Calculated properties

At the harmonic transition-state theory on optB88-vdW//rev-vdW-DF2 level, *SiHF → *SiH + *F over Mo(321) (remark: the same calculation in rev-vdW-DF2 missed its lab check on barriers) shows a log10(kf/s⁻¹) at 200 °C of 8.2, a log10(kf/s⁻¹) at 300 °C of 8.9, a log10(kf/s⁻¹) at 400 °C of 9.4 and a log10 of the reverse rate coefficient in s⁻¹ per surface site at 300 °C, for unit coverages of the reacting species of 4.4.

At the harmonic transition-state theory on optB88-vdW//rev-vdW-DF2 level, the dissociation of adsorbed AlH(CH3)2 into adsorbed Al(CH3)2 and H on CO-precovered Al/Ni-terminated NiAl(110) (8.5 CO/nm²) (0.94 nm² cell) (remark: the same calculation in rev-vdW-DF2 missed its lab check on clean surfaces' barriers) shows a log10(kf/s⁻¹) at 200 °C of 9.6, a log10(kf/s⁻¹) at 300 °C of 10.1 and a log10(kf/s⁻¹) at 400 °C of 10.4.

According to harmonic transition-state theory on optB88-vdW//rev-vdW-DF2, the formation of MoOCl2* and OH* from MoO(OH)Cl2* on (10-11)-oriented hexagonal MoSi2 with a terminating Si layer (remark: the same calculation in rev-vdW-DF2 missed its lab check on barriers) has a log10(kf/s⁻¹) at 200 °C of 9.6, a log10(kf/s⁻¹) at 300 °C of 10.1, a log10(kf/s⁻¹) at 400 °C of 10.6 and a log10 of the reverse rate coefficient in s⁻¹ per surface site at 300 °C, for unit coverages of the reacting species of 2.6.

According to harmonic transition-state theory on rev-vdW-DF2, the surface reaction AlClI2_ads → AlI2_ads + Cl_ads on IrAl(110), Al/Ir termination (remark: this method missed its lab check on barriers; further bonds break past the saddle) has a log10(kf/s⁻¹) at 200 °C of 4.1, a log10(kf/s⁻¹) at 300 °C of 5.5, a log10(kf/s⁻¹) at 400 °C of 6.6, a log10 of the reverse rate coefficient in s⁻¹ per surface site at 300 °C, for unit coverages of the reacting species of 12.3 and a log10 of the reactive sticking coefficient at 300 °C of 0.0.